DFT results

Compound & Space group & Theory & Reflectance (450 nm) [%] & Reflectance (550 nm) [%] & Reflectance (633 nm) [%] & Reflectance (650 nm) [%] \\
\hline
La2HfRh3As4 & P-4m2 & r²SCAN & 45 & 43 & 45 & 46 \\
Al$_{3}$LuNi$_{2}$ & P6/mmm & r²SCAN & 41 & 47 & 46 & 48 \\
Hf$_{2}$Mg$_{3}$N$_{6}$Ta & C2/m & r²SCAN & 23 & 16 & 12 & 11 \\
SrBiO3 & R-3c & r²SCAN & 17 & 10 & 4 & 3 \\
Ag$_{5}$Al$_{5}$BaLa & Pmmm & r²SCAN & 54 & 58 & 60 & 60 \\
Ca3Pd4Zn4 & Immm & r²SCAN & 55 & 66 & 69 & 69 \\
AlCrZn$_{2}$ & P4/mmm & r²SCAN & 61 & 50 & 54 & 53 \\
Mg$_{23}$TeY$_{6}$ & Fm$\bar{3}$m & r²SCAN & 68 & 66 & 65 & 65 \\
Ba$_{2}$Cu$_{2}$Zn$_{3}$ & C2/m & r²SCAN & 54 & 57 & 60 & 61 \\
N$_{2}$SY$_{3}$ & P6$_{3}$/mmc & r²SCAN & 12 & 18 & 33 & 36 \\
F$_{19}$Sr$_{4}$Zn$_{6}$ & I23 & r²SCAN & 3 & 1 & 0.0 & 0.0 \\
Mg5Pd6Au & Immm & r²SCAN & 55 & 59 & 64 & 65 \\